Computed values

According to LDA, trigonal Al3In3PAs5 in #156 has an average volume per atom of 24.5 Å³/atom.

According to MACE-MPA-0+D3(BJ) (machine-learned potential), tetragonal TaInYKO6 in #99 has an average volume per atom of 13.5 Å³/atom.